crystal  symmetry  method  electronic density of states near the Fermi level (within about 0.4 eV) [states/eV per atom]
ScAlInTe₄ (scandium aluminum indium telluride)  Imma  BLYP  0.377